Q: What does DFT-r2SCAN give for interstitial O in TiV3C (space group Pnma)?
A: The E$_{bind}$ (single O interstitial) is 5.35 eV, the ΔV on adding one O atom is 3.2 Å³ and the change in the cell's net magnetic moment due to a single oxygen interstitial is 0.00 μ_B.

Task: estimate the DFT-HSE06 result for SrEr2Se4 (space group P2/m) (remark: 4f levels left out).
Answer: theoretical bandgap energy 1.99 eV

Task: estimate the DFT-r2SCAN result for a (211)-oriented surface of Ta$_{3}$Al (space group Pm$\bar{3}$n, #223).
Answer: surface energy per unit area 2.26 J/m^2

Q: What does a hydrogen-like model (on r2SCAN's band mass) give for Sn on the Cd site (Sn$_{\mathrm{Cd}}$) in Cd$_{2}$OTe (space group I$\bar{4}$2d, #122) (remark: a hydrogen-like estimate)?
A: The donor ionisation energy E$_{C}$ − E$_{D}$ calculated with HSE06 is 0.00 eV and the min(E$_{T}$ − E$_{V}$, E$_{C}$ − E$_{T}$) for the deepest defect level in HSE06 is 0.02 eV.

Q: What does RPBE give for Li$_{9}$SrPd$_{3}$ (space group C2/m, #12) (compare: elements)?
A: The volume V from the Hammer–Hansen–Nørskov functional (RPBE) is 18.94 Å³ per atom and the RPBE enthalpy of formation ΔH$_{f}$ at 0 K is -0.285 eV atom⁻¹.

Q: What does r2SCAN+rVV10 give for MnPd$_{3}$Te$_{8}$ (space group C2/m, #12)?
A: The atomic volume is 24.9 Å³ per atom.

Q: What does a hydrogen-like model (on r2SCAN's band mass) give for H in an interstitial position (H$_{\mathrm{i}}$) in ZnIn$_{2}$SnSb$_{4}$ (space group I$\bar{4}$2m, #121) (remark: a hydrogen-like estimate)?
A: The donor ionisation energy E$_{C}$ − E$_{D}$ calculated with HSE06 is 0.00 eV and the min(E$_{T}$ − E$_{V}$, E$_{C}$ − E$_{T}$) for the deepest defect level in HSE06 is 0.00 eV.

Q: What does DFT-r2SCAN give for Dy$_{3}$Ir$_{3}$Ga$_{8}$ (space group Immm, #71)?
A: The atomic volume is 17.8 Å³ per atom.

Q: What does r2SCAN+rVV10 give for Sm$_{2}$Cd$_{3}$Sn$_{3}$ (space group Pmmm, #47) (remark: 4f levels left out)?
A: The theoretical bandgap energy is 0.00 eV.

Task: estimate the DFT-r2SCAN result for Nb$_{4}$AlSnC$_{2}$ (space group P$\bar{6}$m2, #187).
Answer: enthalpy of formation -0.53 eV atom⁻¹

Q: What does DFT-r2SCAN give for V$_{15}$AsP$_{64}$ (space group C2, #5) (remark: the magnetic order is undecided)?
A: The net spin moment is 0.03 μB/atom.

Task: estimate the r2SCAN+rVV10 result for Ge$_{4}$SiSe$_{6}$ (space group Cc, #9).
Answer: atomic volume 27.3 Å³ per atom

Task: estimate the a fit to the RPA's screening (on r2SCAN's bands) result for LiMoS$_{2}$ (space group P$\bar{1}$, #2).
Answer: inverse screening radius 1.36 Å⁻¹

Q: What does DFT-r2SCAN give for La$_{2}$Cu$_{5}$Ga$_{3}$ (space group P4mm, #99)?
A: The lowest optical phonon frequency ω$_{opt}$(Γ) is -48 cm^-1 and the ω$_{max}$(Γ) without LO-TO splitting is 227 cm^-1.

Q: What does DFT-r2SCAN give for a (001)-oriented surface of Co$_{3}$P (space group I$\bar{4}$, #82)?
A: The surface energy per unit area is 1.89 J/m^2.

Task: estimate the DFT-r2SCAN result for TbMn$_{2}$Ge$_{2}$ (space group I4/mmm, #139).
Answer: volumetric mass density 7.59 g/cc, formation energy with respect to competing phases -51 meV atom⁻¹ and electronic density of states at the Fermi level N(E$_{F}$) 0.48 per eV per atom